Calculated properties

Q: What does DFT (r2SCAN) give for an O atom (bonded to 1 In, 1 Ga and 2 Zn; 3.22 Å from the defect) at an O vacancy (charge +2; the missing O was bonded to 2 In and 1 Ga; nearest metals In at 2.4 Å, In at 2.5 Å, Ga at 2.9 Å, Ga at 3.0 Å and Zn at 3.1 Å) in underdense amorphous InGaZnO4 of density 5.53 g/cm³ (remark: not checked against measurements; a learned potential made the glass; without the cell's charged background, about 0.2 eV higher per unit of positive charge; with the core hole its sign may differ)?
A: The initial-state ΔBE(O 1s) vs. the O mean in the defect-free film is 0.56 eV and the initial-state O 1s core-level binding energy shift relative to the same atom in the defect-free structure is 0.07 eV.

Task: estimate the DFT (r2SCAN) result for an O atom (bonded to 1 In and 3 Zn; 3.01 Å from the defect) at an O vacancy holding one H (charge +1; as H on metal; the missing O was bonded to 4 Zn; nearest metals Zn at 2.0 Å, Zn at 2.0 Å, Zn at 2.0 Å, Zn at 3.0 Å and Zn at 3.4 Å) in amorphous mixed oxide of indium, gallium and zinc in the atomic proportions 1:1:4 (remark: not checked against measurements; a learned potential made the glass; without the cell's charged background, about 0.2 eV higher per unit of positive charge; with the core hole its sign may differ).
Answer: initial-state ΔBE(O 1s) vs. the O mean in the defect-free film 0.01 eV and initial-state O 1s core-level binding energy shift relative to the same atom in the defect-free structure 0.24 eV

Task: estimate the DFT (r2SCAN) result for an O atom (bonded to 1 In, 1 Ga and 2 Zn; 3.26 Å from the defect) at interstitial H (charge -1; as a hydroxyl; nearest metals Ga at 2.5 Å, Ga at 2.6 Å, Ga at 2.9 Å, Ga at 3.0 Å and Zn at 3.2 Å) in amorphous In-Ga-Zn oxide (In:Ga:Zn = 1:2:1) (remark: not checked against measurements; a learned potential made the glass; metals trap two of the electrons, and in HSE06 such forms are almost never as stable as charge +1; without the cell's charged background, about 0.2 eV higher per unit of positive charge; with the core hole its sign may differ).
Answer: initial-state ΔBE(O 1s) vs. the O mean in the defect-free film 0.56 eV and initial-state O 1s core-level binding energy shift relative to the same atom in the defect-free structure -0.08 eV

Task: estimate the DFT (r2SCAN) result for an O atom (bonded to 2 In and 1 Zn; to 2 In and 2 Zn without the defect; 3.78 Å from the defect) at interstitial H (charge +1; as a hydroxyl; nearest metals Zn at 2.5 Å, Zn at 2.5 Å, Zn at 2.5 Å, In at 2.6 Å and In at 2.7 Å) in amorphous mixed oxide of indium, gallium and zinc in the atomic proportions 2:1:2 (remark: not checked against measurements; a learned potential made the glass; the structure isn't a minimum in HSE06; without the cell's charged background, about 0.2 eV higher per unit of positive charge; with the core hole its sign may differ).
Answer: initial-state ΔBE(O 1s) vs. the O mean in the defect-free film -0.47 eV and initial-state O 1s core-level binding energy shift relative to the same atom in the defect-free structure -0.63 eV